Calculated properties

HSE06 run on TlAg2SnBr8 (space group P-1) finished: calculated band gap = 0.5 eV
r2SCAN run on Ba₂H₈KRh (space group #164) finished: quadrupole coupling size (Ba) = 1.19 MHz, highest NQR line (Ba) = 0.597 MHz, field gradient Vzz (Rh) = -1.03 ×10²¹ V/m², field gradient's asymmetry (Rh) = 0.00
HSE06 run on MoO₄Tm (space group #15) (remark: 4f moments left out) finished: sizes of the largest moments within atomic spheres (Mo) = 0.48 μB
r2SCAN run on BaNiCu2 (space group R3m) finished: calculated band gap = 0.0 eV
r2SCAN run on Ti2IrIn (space group P4/mmm) finished: shear modulus = 83.6 GPa, Young's modulus = 210 GPa, Poisson ratio = 0.25, density = 9.78 g/cm³, hydrostatic bulk modulus = 140 GPa, universal anisotropy index = 0.22
r2SCAN run on lanthanum polyphosphate (space group #20) finished: elastic constant (C11) = 159 GPa, elastic constant (C12) = 63.9 GPa, elastic constant (C13) = 31.0 GPa, elastic constant (C22) = 144 GPa, elastic constant (C23) = 14.0 GPa, elastic constant (C33) = 117 GPa
r2SCAN run on Na2YInO4 (space group P2/m) finished: r2SCAN gap without the coupling = 3.24 eV
r2SCAN run on NbPt₃Ti₂ (space group #74) finished: calculated band gap with spin-orbit coupling = 0.00 eV
r2SCAN run on Zn2Al2Sn (space group I4/mmm) finished: reflectance (450 nm) = 83 %, reflectance (550 nm) = 83 %, reflectance (633 nm) = 81 %, reflectance (650 nm) = 81 %
r2SCAN run on Ga₂RhSc₂ (space group #127) finished: mean Bader basin volume (Sc) = 11.4 Å³, mean Bader basin volume (Rh) = 24.7 Å³, mean Bader basin volume (Ga) = 20.2 Å³
r2SCAN run on Mg₅Y₄ (space group #139) finished: states at the Fermi level = 0.62 per eV per atom
r2SCAN run on Ge₂Sc₃ (space group #127) finished: mean Bader charge (Sc) = 1.27 e, mean Bader charge (Ge) = -1.91 e
r2SCAN run on AgRu₂Y₄ (space group #166) finished: field gradient Vzz (Ru) = 1.05 ×10²¹ V/m², field gradient's asymmetry (Ru) = 0.00, quadrupole coupling size (Ru) = 11.7 MHz, highest NQR line (Ru) = 3.51 MHz, field gradient Vzz (Ag) = 1.02 ×10²¹ V/m², field gradient's asymmetry (Ag) = 0.00
r2SCAN run on GeMnNa₂S₄ (space group #82) finished: distance to the next valence band of its spin = 0.35 eV
r2SCAN run on AlB₂Ti₂ (space group #127) finished: interband ε2 (3 eV) = 18, interband ε2 (5 eV) = 7.2
r²SCAN+rVV10 run on Cl₆I₂Se (space group #15) finished: mean Bader charge (Se) = 1.29 e, mean Bader charge (I) = 0.40 e, mean Bader charge (Cl) = -0.35 e